PBE0-D3(BJ)//ωB97X-D3(BJ) gives the gas-phase ion-pair formation e⁻ + ZrEtCl → ZrEt⁺ (rearranged) + Cl⁻ + e⁻ (remark: not checked against measurements; a ground state's spin is unsure) a 0 K thermochemical limit for the reaction of 7.57 eV.
B2GP-PLYP-D3(BJ)//ωB97X-D3(BJ) predicts that the gas-phase dissociative ionization e⁻ + Sr(O2CH)2 → Sr(O2CH)⁺ + O2CH + 2 e⁻ (remark: not checked against measurements) has a 0 K thermochemical limit for the reaction of 10.93 eV.
B2GP-PLYP-D3(BJ)//ωB97X-D3(BJ) gives the gas-phase dissociative ionization e⁻ + IrH2F → IrHF + H⁺ + 2 e⁻ (remark: not checked against measurements; a ground state's spin is unsure) a 0 K thermochemical limit for the reaction of 16.69 eV.
CCSD(T)//ωB97X-D3(BJ) predicts that the electron-attachment-induced cleavage of vapor-phase GeH2(NH3) into neutral GeH(NH3) and the atomic hydrogen anion (remark: not checked against measurements) has a 0 K thermochemical limit for the reaction of 2.31 eV.